When Sn8Ba15NaTe24 [P1, triclinic] is calculated with HSEsol, the magnetic moment is 0.00 μB/atom.